{"formula": "Al₄Ni₃", "sg": "C2/m", "xc": "PBEsol", "volume per atom [Å3/atom]": 14.0}
{"formula": "OsCa₂H₆", "sg": "Fm3̄m", "xc": "MACE-MPA-0+D3(BJ) (machine-learned potential)", "volume per atom [Å3/atom]": 10.2}
{"formula": "FeMgClI₂Br", "case": "free-standing 2D crystal", "xc": "PBE", "remark": "doubtful: it includes the strain energy of another functional's geometry", "enthalpy of mixing from the two-dimensional end members MgFeClBr₃ and MgFeClI₃ of the same structure type [meV atom⁻¹]": 1.157}
{"formula": "beta-MgCl2", "sg": "P-3m1", "case": "sheet, 1 layer", "xc": "PBE+D3", "formation energy per atom [eV atom⁻¹]": -1.99}
{"formula": "ordered In₀.₅Ga₀.₅P(112̄0) surface", "sg": "P3m1", "case": "4.0 Å thin film", "xc": "PBEsol", "calculated bandgap energy [eV]": 1.88, "observed": "In0.5Ga0.5P (phase not stated): band gap 1.83 eV (p-type)"}
{"formula": "ordered AlP₀.₅As₀.₅(112̄0) surface", "sg": "R3m", "case": "7.9 Å thin film", "xc": "r²SCAN", "calculated bandgap energy [eV]": 1.55}
{"formula": "Sn₂TiS₆", "sg": "C2/m", "case": "Bi_Sn, 1/6 substitution", "xc": "PBEsol", "remark": "doubtful: it includes the strain energy of another functional's geometry", "substitutional energy [eV]": 1.09}
{"formula": "NiCoTiSi₆(100) surface", "sg": "I4mm", "case": "5.5 Å thin film", "xc": "PBE", "surface energy σ [J m-2]": 1.46}